Computed values

crystal  symmetry  case  method  Bader charge of Hf in the lowest-energy configuration [e]  magnetic moment of the hafnium atom in the minimum-energy configuration [Bohr magnetons]  ground-state relaxation volume [Å^3]  shortest Hf-Si distance in the lowest-energy state [Å]  shortest Hf-Ru distance in the lowest-energy state [Å]
ruthenium monosilicide (RuSi)  Pm-3m, no. 221  vacancy-assisted Hf migration, on Ru's site, paired with a vacancy of Ru  r²SCAN  1.42  0  4.7  2.58  2.77